- c-indium oxide, Cu_i defect: DD-RSH-CAM (remark: a lower state may be missing; less sure for a partly filled d or f shell; the host's gap may be too wide; this method missed its lab check) (+2/+1) defect level above the top of the valence band 3.13 eV, (+2/+1) defect level below the bottom of the conduction band 0.54 eV